Calculated properties

Q: What does HSE06 ΔSCF on r²SCAN geometries give for the C–Ge complex (C_O–Ge_Si) in alpha-quartz SiO₂ in P3₂21 (charge -2, atom: C with 2 Si at 1.75 to 1.79 Å and 1 Ge at 1.81 Å, part of the defect) (remark: such values missed their lab check)?
A: The core-level C 1s binding-energy shift (relative to C on Si's site at charge 0) is -12.01 eV.